{"compound": "AlPdLi2", "space_group": "F-43m", "method": "DFT-HSE06", "density of states within about 0.2 eV of the Fermi level [states/eV per atom]": 0.308, "mean Fermi velocity [10⁵ m/s]": 10.27}
{"compound": "AlPd3AuNi", "space_group": "P-6m2", "method": "LAK", "density of states within about 0.2 eV of the Fermi level [states/eV per atom]": 0.394}
{"compound": "TaNb4", "space_group": "C2/m", "system": "on the lattice of ZrNb4", "method": "DFT-PBEsol", "density of states within about 0.2 eV of the Fermi level [states/eV per atom]": 1.518}
{"compound": "In4SeS2", "space_group": "R-3m", "system": "on the lattice of Bi4SeS2", "method": "r2SCAN+rVV10", "density of states within about 0.2 eV of the Fermi level [states/eV per atom]": 0.289}
{"compound": "Hf2B3C", "space_group": "Imm2", "system": "-3% axial strain in the [010] direction", "method": "DFT-PBEsol", "density of states within about 0.2 eV of the Fermi level [states/eV per atom]": 0.277, "energy relative to the unstrained cell [meV/atom]": 8.081, "uniaxial stress, positive in tension [GPa]": -9.224}
{"compound": "Ir2FeCr", "space_group": "Pmmm", "system": "under biaxial strain of +1% in the (001) plane", "method": "DFT-HSE06", "density of states within about 0.2 eV of the Fermi level [states/eV per atom]": 0.434, "spin polarisation near the Fermi level [%]": -26.27}
{"compound": "SnCoMnHf", "space_group": "F-43m", "method": "DFT (LDA)", "density of states within about 0.2 eV of the Fermi level [states/eV per atom]": 0.283, "mean Fermi velocity [10⁵ m/s]": 1.654}
{"compound": "Cu4TeSe5", "space_group": "I4/m", "method": "DFT-PBEsol", "density of states within about 0.2 eV of the Fermi level [states/eV per atom]": 0.489}
{"compound": "MoHfS3Te", "space_group": "P3m1", "method": "rev-vdW-DF2", "density of states within about 0.2 eV of the Fermi level [states/eV per atom]": 0.449}
{"compound": "In2LiSc", "space_group": "P4/mmm", "method": "optPBE-vdW", "density of states within about 0.2 eV of the Fermi level [states/eV per atom]": 0.435, "mean Fermi velocity [10⁵ m/s]": 5.925}
{"compound": "Ce2CN2O2", "space_group": "P-3m1", "method": "OFR2", "density of states within about 0.2 eV of the Fermi level [states/eV per atom]": 0.607, "spin polarisation near the Fermi level [%]": 99.54, "largest spin moment on one atom [μB]": 0.878}
{"compound": "Rh3Pt2", "space_group": "R-3m", "method": "DFT-PBEsol", "density of states within about 0.2 eV of the Fermi level [states/eV per atom]": 1.455}
{"compound": "IrPdBaSi2", "space_group": "I-4m2", "method": "SCAN", "density of states within about 0.2 eV of the Fermi level [states/eV per atom]": 0.513}
{"compound": "TaCoCu4", "space_group": "F-43m", "method": "DFT-r2SCAN", "density of states within about 0.2 eV of the Fermi level [states/eV per atom]": 0.346}
{"compound": "Ni3PdV2", "space_group": "P4/mmm", "method": "DFT (LDA)", "density of states within about 0.2 eV of the Fermi level [states/eV per atom]": 1.112}
{"compound": "Ga6AuCa", "space_group": "P4/mmm", "system": "under biaxial strain of -3% in the (001) plane", "method": "DFT-PBEsol", "remark": "doubtful: the k-mesh, or the interpolation on it, may be too coarse", "density of states within about 0.2 eV of the Fermi level [states/eV per atom]": 0.244}